- beta-Si₃N₄, Siᵢ defect, charge +1, spin 1/2, about S6 symmetry, nucleus: N with 3 Si at 1.75 to 1.77 Å, 2.52 Å from the atom with the most spin, mean of 6 alike: HSE06 principal component of A(¹⁴N) with the smallest absolute value 1.63 MHz, intermediate-magnitude principal value of the ¹⁴N hyperfine tensor 1.72 MHz, ¹⁴N HFC tensor principal value of greatest magnitude 4.64 MHz, core-polarization correction to the ¹⁴N Fermi-contact hyperfine coupling -0.71 MHz